Q: What does DFT-HSE06 give for a chlorine-for-carbon substitution adjacent to interstitial hydrogen in 4H-silicon carbide in P6₃mc, hexagonal (most stable configuration of each charge state) (remark: its two charges lie on unlike sites or axes; not checked against measurements)?
A: The defect level E(+1/0) − E_v, hydrostatic strain with ΔV/V₀ = -1.5% is 2.577 eV, the defect level E(+1/0) − E_v, hydrostatic strain with ΔV/V₀ = +1.5% is 2.547 eV, the (+1/0) charge transition level above the VBM at -2% biaxial strain in the (001) plane is 2.542 eV, the (+1/0) charge transition level above the VBM at +2% biaxial strain in the (001) plane is 2.397 eV, the (+1/0) charge transition level above the VBM at -1% strain under uniaxial stress along [100], most favorable defect orientation is 2.483 eV and the (+1/0) charge transition level above the VBM at +1% strain under uniaxial stress along [100], most favorable defect orientation is 2.500 eV.